Computed values

r²SCAN+rVV10 run on Mg2Zn5FeSe4Te4 (P3m1), far pair finished: computed widest gap near the Fermi level = 0.625 eV, computed gap between filled and empty levels = 0.000 eV
DFT-LDA run on Sc4IrNi2Zn (R-3m) finished: density of states within about 0.4 eV of the Fermi level = 0.677 states/eV per atom
r²SCAN+rVV10 run on Nb2WRuO8 (Cmmm), (010) surface, 3.4 Å film (remark: doubtful: a missing or small moment may come from starting with too little spin, or none) finished: computed band gap = 0.00 eV
MS0 run on KAg2PSe4 (I-42m), (100) surface, 10.3 Å film finished: ionization potential = 4.77 eV
r2SCAN meta-GGA run on Fe4Pt3Pd (P4/mmm) finished: density of states within about 0.4 eV of the Fermi level = 0.587 states/eV per atom, spin polarisation near the Fermi level = -52.03 %, largest spin moment on one atom = 3.176 μB
r²SCAN+D3(BJ) run on ScSCl (Pmmn), point defect Ga_{Sc}, 1-in-8 replacement finished: lattice constant a = 3.647 Å, lattice constant b = 5.085 Å, lattice constant c = 7.320 Å, mean distance from the doped site to its 6 nearest neighbours = 2.447 Å, change in volume per atom = -1.139 %
HSE06 hybrid DFT run on Li4CuNBr2 (Immm), (100) surface, 3.6 Å film (remark: doubtful: it includes the strain energy of another functional's geometry) finished: surface energy = 0.56 J/m2
r²SCAN+rVV10+SOC run on Sb2AsS2 (C2/m), point defect Pd_{S} (3-fold site), 1-in-12 replacement finished: computed widest gap near the Fermi level = 0.273 eV, computed gap between filled and empty levels = 0.273 eV